First-principles data

rock-salt SbSc (Fm-3m), r2SCAN lattice parameters and atomic positions; HSE (remark: without dispersion, so weakly bound layers or chains may lie too far apart); mean Fermi velocity 7.88 ×10⁵ m/s
aluminum oxide Al₂O₃ (R-3c), corundum structure, equibiaxial tensile strain in the (0001) plane, out-of-plane stress relaxed; r²SCAN (remark: past the first instability in r2SCAN); distance between the Al-O neighbours that the load stretches most (at 21% biaxial strain) 2.251 Å; distance between the Al-O neighbours that the load stretches most (at 22% biaxial strain) 2.278 Å
melt-quenched amorphous InGaZnO₄ (quench rate 270 K/ps), In atom (neighbours O at 2.10, 2.16, 2.22, 2.23, 2.24 and 2.27 Å; nearest metal Zn at 3.10 Å; 5.0 Å from the defect) at an O vacancy (charge +1; the missing O was bonded to 2 In, 1 Ga and 1 Zn; nearest metals Ga at 1.9 Å, Zn at 2.0 Å, In at 2.2 Å, In at 2.3 Å and Ga at 3.7 Å); LAK on r²SCAN geometries (remark: a learned potential made the glass; it may ionize in a larger cell; this form is never the stable one in HSE06); net s spin on the atom (in its PAW sphere) 0.007 electrons; net p spin on the atom (in its PAW sphere) 0.003 electrons; net d spin on the atom (in its PAW sphere) 0.001 electrons
4H-CSi (P6₃mc), vacancy–fluorine complex (V_{C}–F_{C}), energetically preferred configuration in each charge state; DD-r²SCAN (remark: not checked against measurements); lowest principal value of the elastic dipole (positive if it expands the crystal) (charge +1, Fermi level at the valence band top) -17.9 eV; middle principal value of the elastic dipole (positive if it expands the crystal) (charge +1, Fermi level at the valence band top) 7.4 eV; highest principal value of the elastic dipole (positive if it expands the crystal) (charge +1, Fermi level at the valence band top) 24.0 eV